First-principles data

At the r²SCAN+rVV10 level, Se3S2 (Cc) shows a band gap pressure coefficient of 72.9 meV/GPa, a theoretical band gap volume deformation potential of -0.38 eV, a theoretical volume deformation potential of the minimum direct band gap of 0.99 eV and a bulk modulus (K) of 5.3 GPa.
According to DFT-r2SCAN, V2Te2O9 (Fdd2, no. 43) has a shortest V–O distance of 1.60 Å and a shortest Te–O distance of 1.87 Å.
According to r²SCAN+rVV10, CsICl6 (C2/c, no. 15) has an energy above the ground-state hull of 0.0 meV atom⁻¹, a crystal binding energy relative to isolated atoms of 2.15 eV per atom, a volumetric mass density of 3.31 g/cm3 and a ΔH_f (incl. SOC) of -0.882 eV per atom.
At the DFT-r2SCAN level, Sr4PtZn3 (Pmm2, no. 25) shows a g(E_F) of 0.67 per eV per atom.
At the DFT-r2SCAN level, BaMgIn2Ge (Imm2, no. 44) shows an elastic shear modulus of 24.5 GPa, a tensile modulus of 61.7 GPa, a negative ratio of transverse to axial strain of 0.26, a volumetric mass density of 5.59 g/cm3, a bulk modulus (K) of 42.6 GPa and a universal anisotropy index A^U of 0.24.
According to r²SCAN+rVV10, K2Sc2ZrSe6 (C2/m) has a splitting of the top two valence bands of 0.00 eV.
At the DFT-r2SCAN level, V6RhPt (Pm-3, no. 200) (remark: metallic, and in good metals electrons carry most of the heat) shows a B/G of 2.11, a longitudinal wave velocity of 6.43 km s⁻¹, a shear-wave speed c_s of 3.46 km s⁻¹, a mean acoustic wave velocity of 3.87 km s⁻¹, a Debye temperature θ_D of 483 K and a minimal lattice thermal conductivity (k_min) of 1.3 W/m-K.
At the r²SCAN+rVV10 level, C4H7N3O4S (P2_1/c, no. 14) shows a formation energy of -0.6 eV per atom.